an O vacancy with added F near the interface of amorphous HfO2 on amorphous In3GaZn2O8 (0.0 Å into the amorphous HfO2 from interface 2) was studied in r2SCAN (remark: one site in one model; includes a wider rearrangement of the stack; a lower structure may be missing; not checked against measurements), where its EB, positive when bound, relative to interstitial F 5.7 Å deep in amorphous HfO2, EF = E_VBM of amorphous In3GaZn2O8 equals 1.29 eV.